α-MoO₃(010) following HCl adsorption on the bare surface to θ = 3.1 nm⁻², reaction HCl(g) → HCl(surface, split or whole), 1.29 nm^2 surface supercell by rev-vdW-DF2//r2SCAN+rVV10 (remark: not checked against measurements; a rebuilt layer, which a real surface needn't reach; the slab may be too thin) → integral reaction energy at this coverage, averaged from zero coverage -0.29 eV, mean energy of reaction for raising the coverage from 1.5 per nm² to this value -0.41 eV
3.9 HBr nm⁻² on initially bare Si(111) with the (2×2) adatom–rest-atom reconstruction, reaction HBr(g) → HBr(surface, split or whole), 1.53 nm^2 surface supercell by rev-vdW-DF2//r2SCAN+rVV10 (remark: r2SCAN+rVV10 missed its lab check on metals; a rebuilt layer, which a real surface needn't reach) → integral reaction energy at this coverage, averaged from zero coverage -2.59 eV, mean energy of reaction for raising the coverage from 2.0 per nm² to this value -2.49 eV
Cl-covered ZrN(100) at a coverage of 1.2 Cl atoms/nm², starting from the clean surface, reaction 1/2 Cl2(g) → Cl(surface), 0.84 nm^2 surface supercell by rev-vdW-DF2//r2SCAN+rVV10 (remark: not checked against measurements) → integral reaction energy at this coverage, averaged from zero coverage -3.15 eV
O-covered Ta(110) at a coverage of 3.3 O atoms/nm², starting from the clean surface, reaction H2O(g) → O(surface) + H2(g), 0.92 nm^2 surface supercell by r2SCAN+rVV10 (remark: this method missed its lab check) → integral reaction energy at this coverage, averaged from zero coverage -2.95 eV
F-covered Ag(100) at a coverage of 0.8 F atoms/nm², starting from the clean surface, reaction F(g) → F(surface), 1.33 nm^2 surface supercell by r2SCAN+rVV10 (remark: this method missed its lab check) → integral reaction energy at this coverage, averaged from zero coverage -3.91 eV
tetragonal SrTiO₃(001) in a reconstructed, hydroxylated SrO-terminated form with OH shared between two Sr and lattice OH, after adsorption of 0.8 HF nm⁻², reaction HF(g) → HF(surface, split or whole), 1.21 nm^2 surface supercell by RPBE//r2SCAN+rVV10 (remark: not checked against measurements; a rebuilt layer, which a real surface needn't reach) → integral reaction energy at this coverage, averaged from zero coverage -1.32 eV
diamond(111), with one H on each top C atom, after replacing 13.7 H per nm² by F, reaction H(surface) + 1/2 F2(g) → F(surface) + 1/2 H2(g), 0.88 nm² cell by r2SCAN+rVV10 (remark: this method missed its lab check on metals) → integral reaction energy at this coverage, averaged from zero coverage -1.86 eV
initially bare GaN(10-10), after replacing 1.0 N per nm² by 3 Br each, reaction N(surface) + 3/2 Br2(g) → 3 Br(surface) + 1/2 N2(g), 0.99 nm² cell by RPBE//r2SCAN+rVV10 (remark: not checked against measurements) → integral reaction energy at this coverage, averaged from zero coverage -4.08 eV
initially bare Ru(10-10), after adsorbing 17.4 Cl per nm², reaction Cl(g) → Cl(surface), 0.92 nm² cell by rev-vdW-DF2//r2SCAN+rVV10 (remark: r2SCAN+rVV10 missed its lab check; a rebuilt layer, which a real surface needn't reach; its electronic state is in doubt; r2SCAN+rVV10's magnetism here may be an artefact) → integral reaction energy at this coverage, averaged from zero coverage -2.79 eV
initially bare Ir(100), after adsorbing 13.6 I per nm², reaction I(g) → I(surface), 1.18 nm² cell by RPBE//r2SCAN+rVV10 (remark: r2SCAN+rVV10 missed its lab check; a rebuilt layer, which a real surface needn't reach) → integral reaction energy at this coverage, averaged from zero coverage -1.49 eV
β-Si₃N₄(101̄0) carrying NH₂ at 4.5 per nm² and NH at 4.5 per nm², with 4.5 NH₂ per nm² converted to Br, reaction NH2(surface) + HBr(g) → Br(surface) + NH3(g), 1.32 nm^2 surface supercell by r2SCAN+rVV10 (remark: not checked against measurements) → integral reaction energy at this coverage, averaged from zero coverage 0.00 eV, mean energy of reaction for raising the coverage from 3.0 per nm² to this value 0.11 eV
O-covered Rh(111) at a coverage of 4.0 O atoms/nm², starting from the clean surface, reaction H2O(g) → O(surface) + H2(g), 0.75 nm^2 surface supercell by RPBE//r2SCAN+rVV10 (remark: r2SCAN+rVV10 missed its lab check; r2SCAN+rVV10's magnetism here may be an artefact) → integral reaction energy at this coverage, averaged from zero coverage 0.66 eV